Task: estimate the r²SCAN result for tetragonal HfAu2 [No. 139] (spin polarization neglected).
Answer: mean atomic volume 18.4 A^3/atom